First-principles data

Q: What does LAK on r2SCAN geometries give for an O atom (bonded to 2 Ga and 1 Zn; 2.23 Å from the defect) at interstitial H (charge +1; as a hydroxyl; nearest metals Zn at 2.5 Å, Zn at 2.5 Å, Zn at 2.5 Å, Zn at 2.9 Å and Ga at 2.9 Å) in amorphous GaZnO_x (Ga/Zn = 1/2) (remark: such values missed their lab check; a learned potential made the glass)?
A: The quadrupole coupling C_Q of ¹⁷O is 4.19 MHz.

Q: What does transition-state theory on ωB97M-V//r2SCAN+rVV10 give for tetrakis(dimethylamido)hafnium adsorbed on a full inhibitor layer of trichloro(propyl)silane (bound by Si(nPr)Cl3 + H* → SiC3H7Cl2* + HCl; 2.6 per nm²) on amorphous Si3N4 with 4.3 NH2 and 4.3 NH per nm² (1.16 nm² cell) (remark: not checked against measurements; one patch of a glass that a learned potential made; the slab has a lower form; with estimated vibrations)?
A: The Arrhenius activation energy of molecular desorption (250 °C) is 0.82 eV, the log10 of the rate constant of molecular desorption in s⁻¹ (150 °C) is 9.3, the log10 of the rate constant of molecular desorption in s⁻¹ (250 °C) is 11.2 and the log10 of the rate constant of molecular desorption in s⁻¹ (350 °C) is 12.4.

Task: estimate the PBEsol on rescaled r2SCAN geometries result for a freestanding 0.69 nm (100) film of tetragonal NbAs in I4_1md (4 atomic layers, with 2.4 H atoms/nm² adsorbed in an ordered layer on the top face, 300 K, current along [010]) (remark: not checked against measurements; a slightly lower magnetic state may exist).
Answer: ballistic conductance per width (Fermi level shifted by -0.2 eV) 3.09 G₀/nm, ballistic conductance per width (Fermi level shifted by -0.1 eV) 3.13 G₀/nm, ballistic conductance per width (Fermi level shifted by +0.1 eV) 3.47 G₀/nm and ballistic conductance per width (Fermi level shifted by +0.2 eV) 2.55 G₀/nm

Task: estimate the r2SCAN+rVV10 result for a free-standing (101) film of 8 cation layers cut from polar orthorhombic (Pca21) ZrO2 (polar axis c, in-plane lattice relaxed, with areas as cut, bare, faces named by its polarization as cut) (remark: not checked against measurements; the film left that phase as it relaxed, and what it became depends on the search).
Answer: spacing between cation layers 1 and 2 (counted from the polarization's positive face) 1.623 Å, spacing between cation layers 2 and 3 (counted from the polarization's positive face) 1.868 Å, spacing between cation layers 3 and 4 (counted from the polarization's positive face) 1.963 Å, spacing between cation layers 4 and 5 (counted from the polarization's positive face) 1.783 Å, spacing between cation layers 5 and 6 (counted from the polarization's positive face) 1.926 Å and spacing between cation layers 6 and 7 (counted from the polarization's positive face) 2.017 Å

Task: estimate the HSE06 on r2SCAN+rVV10 geometries result for layered hexagonal (held flat) GaN with Mg on 4.17% of the cation sites and O on 4.17% of the anion sites (stress-free, one quasi-random Ga46Mg2N46O2 cell) (remark: not checked against measurements).
Answer: highest filled level relative to the wurtzite phase's (aligned at the anions) 0.49 eV and lowest empty level relative to the wurtzite phase's (aligned at the anions) 0.04 eV

Q: What does ωB97M-V//ωB97X-D3(BJ) give for the gas-phase dissociative ionization e⁻ + AlMe2(nBu) → AlMe(nBu)⁺ + CH3 + 2 e⁻ (remark: not checked against measurements)?
A: The thermochemical threshold energy at 0 K is 9.14 eV.

Task: estimate the r2SCAN result for an interstitial H2O (molecular or as 2 OH) in low-density amorphous InGaZnO4 (ρ = 4.75 g/cm³) (at a site beside a void where it rests at charge 0 as two hydroxyls, with O bonded to Zn at 2.03 Å, Zn at 2.07 Å, In at 2.20 Å, and O bonded to Zn at 1.95 Å, In at 2.19 Å, Fermi level at the conduction band minimum, against water vapour) (remark: a learned potential made the glass; not checked against measurements, and a related check on crystals missed; without dispersion; one site in one model; includes a lasting rearrangement of the glass).
Answer: formation energy (charge 0) -1.63 eV

Task: estimate the RPBE-D3//r2SCAN+rVV10 result for HCl on unterminated Si(111)-(2×2) adatom/rest-atom surface (coverage 0.65 per nm², intact) (remark: the same calculation in r2SCAN+rVV10 missed its lab check; at best metastable, as a reacted form is lower in r2SCAN+rVV10).
Answer: adsorption energy (negative if bound) -0.37 eV

Task: estimate the r2SCAN result for an O atom (bonded to 1 In and 3 Zn; 3.68 Å from the defect) at interstitial H (charge -1; as H on metal; nearest metals Zn at 1.7 Å, Zn at 1.7 Å, Zn at 2.6 Å, In at 3.0 Å and Zn at 3.1 Å) in amorphous In-Zn oxide (In:Zn = 1:3) (remark: such values missed their lab check; a learned potential made the glass; usually not the lowest form at this charge; includes a lasting rearrangement of the glass).
Answer: quadrupole coupling C_Q of ¹⁷O 2.73 MHz and field-gradient asymmetry η 0.56

Q: What does ωB97M-V/C-PCM//B3LYP-D4 with no outer waters give for the aqueous complexation of [Cd(H2O)7]²⁺ by C2H7NO yielding [Cd(C2H7NO)(H2O)4]²⁺ + 3 H2O (ligand, in any protonation state: ethanolamine) (remark: the same calculation in ωB97M-V/SMD missed its lab check)?
A: The log10 of the binding constant at 25 °C is 8.6.

Task: estimate the ωB97M-V//ωB97X-D3(BJ) result for the gas-phase dissociative ionization e⁻ + Si(NH2)(OMe)3 → Si(NH2)(OMe)2 + OCH3⁺ (rearranged) + 2 e⁻ (remark: not checked against measurements).
Answer: thermochemical threshold energy at 0 K 12.49 eV

Task: estimate the r2SCAN+rVV10 result for 5-atom Co cluster on the Al(111) surface (unreacted with the surface) (remark: this method missed its lab check; rests on an intact structure that is metastable against reacting with the surface).
Answer: energy of the heaped or upright form less the flat-lying form 0.54 eV

Q: What does r2SCAN on PBEsol geometries give for site-exchange disorder in cubic NiAl in Pm-3m (long-range order parameter 0.91, where 1 is ordered and 0 random)?
A: The rough share of the projected density of states at the Fermi level (on Ni) is 92 % and the rough share of the projected density of states at the Fermi level (on Al) is 8 %.

Q: What does HSE06 on r2SCAN+rVV10 geometries give for an unsupported (101) slab of rutile TiO2 (space group P42/mnm) containing 6 cation layers (bare) (remark: this method missed its lab check; the k-mesh can miss a band edge)?
A: The ionisation energy (from the bulk band edge, mean of both faces) is 7.60 eV.

Q: What does r2SCAN+rVV10 + transition-state theory with a kT/h prefactor give for an interface-adjacent O vacancy for o-Hf0.5Zr0.5O2(100) on a-SiO2 (5.0 Å into the amorphous SiO2 from interface 1, total charge 0, reaction: Si-Si + H2O → Si-OH + H-Si) (remark: one path at one site in one model; may include a change elsewhere in the stack; the products have a lower arrangement; not checked against measurements)?
A: The log10 of the zero-point-corrected reverse rate per second (at 125 °C) is -19.0 and the log10 of the zero-point-corrected reverse rate per second (at 400 °C) is -5.7.

Task: estimate the r2SCAN-D4//ωB97X-D3(BJ) result for the gas-phase dissociative electron attachment e⁻ + ZnMe(SiH3) → Zn(SiH3)⁻ + CH3 (remark: not checked against measurements).
Answer: thermochemical threshold energy at 0 K 1.61 eV

Q: What does rev-vdW-DF2//r2SCAN+rVV10 give for the reaction Ru(chd)(CO)3 → C9H7O3Ru* + H* (by C-H scission; Ru(chd)(CO)3 = tricarbonyl(1,3-cyclohexadiene)ruthenium) at a full inhibitor layer of butanal (bound by butanal → C4H7O* + ½ H2; 3.8 per nm²) on bare Ru(0001) surface (1.57 nm² cell) (remark: not checked against measurements; a product has no bond to the surface, and might desorb; the inhibitors move aside, over an unknown barrier)?
A: The reaction energy (from the separated reactants to the adsorbed products) is 0.43 eV.

Task: estimate the r2SCAN-D4/SMD//B3LYP-D4 result for Ge–O bond cleavage in Ge(GeH3)3–OH (germanium cluster model) by H3PO4 in aqueous solution (3 further explicit waters, etchant at 1 mol/L, associative path) (remark: this method missed its lab check; rough, as its top isn't a saddle).
Answer: Gibbs energy barrier at 25 °C (largest rise from the reactants or any minimum reached first) 54.2 kJ/mol and log10 of the Eyring rate per bond in s⁻¹ (25 °C, 1 mol/L of etchant) 3.3

Q: What does ωB97M-V//ωB97X-D3(BJ) give for the gas-phase ion-pair formation e⁻ + TiCl3(NHMe) → TiCl3⁻ + NHMe⁺ (rearranged) + e⁻ (remark: not checked against measurements; unsure, as CCSD(T) disagrees)?
A: The thermochemical threshold energy at 0 K is 6.82 eV.

Q: What does ωB97M-V//ωB97X-D3(BJ) give for the gas-phase dissociative electron attachment e⁻ + GeMe2I → GeMe2 + I⁻ (remark: not checked against measurements; a structure keeps a stray imaginary mode)?
A: The thermochemical threshold energy at 0 K is -1.14 eV.

Q: What does B3LYP-D4/C-PCM give for the aqueous oxidation of the Si-Si bond of SiF-Si across the dimer of a nine-atom cage cut from Si(100) and capped with H (a cluster model of silicon) by peracetic acid (3 further explicit waters, etchant at 1 mol/L, multistep oxidation) (remark: this method missed its lab check)?
A: The Gibbs energy rise at 25 °C (between the two points that set ωB97M-V's barrier) is 69.6 kJ/mol.

Q: What does r2SCAN+rVV10 give for the reaction NH3(g) + CH3* → NH2* + CH4(g) (exchange with a surface group; the molecule's H atom bonds to the surface group's C atom, and the rest of the molecule stays on the surface) at a surface Ga atom on otherwise clean (10-10) surface of GaN subjected to −3.0% strain in the surface plane (a neighbouring N bears H, 1.24 nm² cell)?
A: The Bader charge of the reacting Ga atom at the transition state is 1.68 e, the Bader charge of the reacting C atom at the transition state is -0.40 e, the Bader charge of the reacting N atom at the transition state is -1.28 e and the Bader charge of the reacting H atom at the transition state is 0.32 e.

Task: estimate the transition-state theory on r2SCAN+rVV10 result for the reaction Si-O + NH3 → Si-NH2 + H-O of one molecule with one Si-O bond in amorphous silicon oxycarbide with 9% C and no H (modelled as Si42C10O64) (at one 1.66 Å bond picked as typical, with the attacked Si bonded to 3 O and 1 C, and the leaving O to 2 Si at an angle of 129° to the bond) (remark: not checked against measurements; the glass is a bond-switching model; other bonds change too; no tunnelling or back reaction).
Answer: log10 of the rate per bond in s⁻¹ (in equilibrium with the gas at 1 bar, 400 °C) -6.5 and log10 of the rate per bond in s⁻¹ (in equilibrium with the gas at 1 bar, 900 °C) -1.8

Q: What does rev-vdW-DF2 give for the AlH(CH3)2Cl + RuCl(CO)3 → Ru(CH3)Cl(CO)3 + AlH(CH3)Cl reaction with all species adsorbed on Al-terminated RuAl(100) (remark: this method missed its lab check)?
A: The activation barrier from the separately adsorbed reactants is 1.82 eV.